Simulation summary

Q: What does HSE06 give for the AgMo3(010) surface (Cmmm) (6.5 Å film)?
A: The theoretical band gap is 0.00 eV.

Q: What does MGGAC give for Cu2NiIr (P4mm)?
A: The theoretical band gap is 0.00 eV.